- Cs$_4$Cu$_6$O$_5$ [P-62c]: r2SCAN+U calculated density 5.11 g cm⁻³, formation energy ΔE$_{cp}$ relative to the most competing phases 34 meV per atom
- Sr$_2$BeAl [R3m]: LDA calculated density 2.83 g cm⁻³, formation energy ΔE$_{cp}$ relative to the most competing phases 194 meV per atom, total DOS at the Fermi energy 1.21 per eV per atom
- Cu$_3$Co$_2$AlO$_6$ [P6$_3$/mcm]: r2SCAN+U calculated density 6.05 g cm⁻³, formation energy ΔE$_{cp}$ relative to the most competing phases -5 meV per atom
- BiScCl$_6$ [P-31c]: r²SCAN calculated density 3.17 g cm⁻³, formation energy ΔE$_{cp}$ relative to the most competing phases 1 meV per atom
- ZnIn5N6 [P31m]: r2SCAN+rVV10 calculated density 6.75 g cm⁻³, cohesive energy per atom 3.66 eV/atom, total DOS at the Fermi energy 0.335 per eV per atom
- ScS [P6$_3$/mmc]: r²SCAN calculated density 3.54 g cm⁻³, formation energy ΔE$_{cp}$ relative to the most competing phases 60 meV per atom, cohesive energy per atom 5.54 eV/atom, total DOS at the Fermi energy 0.54 per eV per atom [lab value: ScS (Fm-3m): density 3.66 g/cm³ (x-ray)]
- Mg$_3$Si(BO$_3$)$_2$(CO$_3$)$_2$ [R-3]: r2SCAN+rVV10 calculated density 3.26 g cm⁻³, formation energy ΔE$_{cp}$ relative to the most competing phases 26 meV per atom, cohesive energy per atom 6.16 eV/atom
- MgCdBiSb$_3$ [P1]: r2SCAN+rVV10 calculated density 6.27 g cm⁻³, cohesive energy per atom 2.45 eV/atom